First-principles data

When PtAl (P213) is measured, a = 4.866 Å (FeSi type) and the density is 12.8 g/cm³ (X-ray). With r²SCAN, we obtain for FeSi-type PtAl an a-axis length of 4.878 angstrom, a crystal density of 12.71 g/cm3 and an average nearest-neighbor distance of 2.604 angstrom.
Calculations on Ge₂Ga₂Te₅ in P-3m1 (ε_biax = -1% in the (0001) plane) with r²SCAN+rVV10 yield an a-axis length of 4.043 angstrom, a lattice constant c of 16.94 angstrom, a crystal density of 6.391 g/cm3, an average nearest-neighbor distance of 2.804 angstrom, a shortest Ge–X distance (X in the first shell) of 2.871 angstrom and a longest Ge bond length in the first coordination shell of 2.941 angstrom.
With HSE06, we obtain for Zn₄SSePo₂ in I-42m (uniaxial strain ∥ [110]: +3%) an a-axis length of 6.045 angstrom, a lattice constant c of 11.71 angstrom, a crystal density of 6.140 g/cm3, an average nearest-neighbor distance of 2.503 angstrom, a shortest Se–X distance (X in the first shell) of 2.534 angstrom and a longest Se bond length in the first coordination shell of 2.570 angstrom.
Calculations on Sn2HfF8 in C2/m (+1.5% biaxial strain in the (001) plane) with rev-vdW-DF2 yield an a-axis length of 10.37 angstrom, a length of lattice vector b of 7.736 angstrom, a crystal density of 4.999 g/cm3, an average nearest-neighbor distance of 2.074 angstrom, a shortest Hf–X distance (X in the first shell) of 1.995 angstrom and a longest Hf bond length in the first coordination shell of 2.017 angstrom.